First-principles data

- VMoS4F (#1): r2SCAN+rVV10 atomic volume 17.9 Å³/atom
- NaInS2 (21-34) (#166): r2SCAN surface formation energy 0.49 J m⁻²
- PrCoGa2 (#65): r2SCAN formation enthalpy -0.51 eV/atom
- YCu3ScTc3O12 (#148): r2SCAN+U+rVV10 net spin moment 0.30 μ_B/atom
- VB2O4 (#14): r2SCAN+U maximum local moment m_max 2.24 Bohr magnetons, magnetization 0.00 T, energy of the lowest non-ferromagnetic order relative to the ferromagnetic state -11 meV per magnetic atom
- ordered Hg0.5Zn0.5S (100) (#33): r2SCAN+rVV10 surface formation energy 0.47 J m⁻²
- SnNb2O5 (#14): r2SCAN+rVV10 atomic volume 13.5 Å³/atom
- TaFe2Rh (#156): r2SCAN (remark: the magnetic order is undecided) maximum local moment m_max 3.20 Bohr magnetons, magnetization 0.00 T, magnitude of the spin polarization at the Fermi level 0.00 %, energy of the lowest non-ferromagnetic order relative to the ferromagnetic state -2 meV per magnetic atom